Calculated properties

Within r²SCAN+rVV10, As2 Hf4 Te3 in R3m is found to have an E_form of -1.02 eV/atom.